Calculated properties

[r2SCAN meta-GGA] orthorhombic AgInZrSe2S2(101) (space group Imma): surface energy = 0.5 J/m2
[RPBE] orthorhombic NiPt2Sn6(101) (space group Immm): DFT-RPBE adsorption energy E_ads of C = 3.99 eV, RPBE-calculated adsorption energy E_ads for CH3 = 0.91 eV, ΔE(*C) − ΔE(*CH3) (GGA-RPBE) = 3.08 eV
[r2SCAN meta-GGA] rhombohedral Y3InO6(0001) (space group R-3): surface energy = 1.4 J/m2
[revTPSS] tetragonal Cs2SrF4 (space group I4/mmm): density = 4.16 g cm⁻³
[r²SCAN+U] tetragonal CrGeSbO6 (space group P42nm): rigidity modulus = 128 GPa, Young's modulus (Y) = 324 GPa
[r2SCAN meta-GGA] orthorhombic Ni10Ge2BTe3 (space group Amm2): formation energy per atom = -0.2 eV atom⁻¹
[r2SCAN meta-GGA] rhombohedral Zr9Ta7N24 (space group R-3): mean atomic volume = 12 Å^3/atom
[r2SCAN meta-GGA] tetragonal NdHgAsO (space group P4/nmm) (remark: 4f moments left out): net magnetic moment μ = 0.0 μ_B/atom